Crystal; Case; Theory; Remark; Result
In-Ga-Zn oxide (amorphous, 5:1:3 metal atomic ratio); "O atom (bonded to 2 In and 2 Zn; 3.25 Å from the defect) at an O vacancy holding one H (charge +1; as H on metal; the missing O was bonded to 1 Ga and 2 Zn; nearest metals Ga at 1.8 Å, Zn at 2.0 Å, Zn at 2.3 Å, Zn at 2.9 Å and Zn at 3.2 Å)"; LAK on r2SCAN geometries; "such values missed their lab check; a learned potential made the glass"; ¹⁷O C_Q 2.78 MHz
In-Ga-Zn oxide (amorphous, 1:2:1 metal atomic ratio); "In atom (bonded to 5 O and 1 H; to 6 O without the defect; 2.05 Å from the defect) at an O vacancy holding one H (charge -1; as H on metal; the missing O was bonded to 2 In and 1 Ga; nearest metals Ga at 1.6 Å, In at 1.9 Å, In at 2.3 Å, In at 3.2 Å and Zn at 3.3 Å)"; DFT (r2SCAN); "such values missed their lab check, which had only other elements; a learned potential made the glass; metals trap two of the electrons, and in HSE06 such forms are almost never as stable as charge +1"; "C_Q(¹¹⁵In) -137 MHz; quadrupolar asymmetry parameter η_Q 0.41"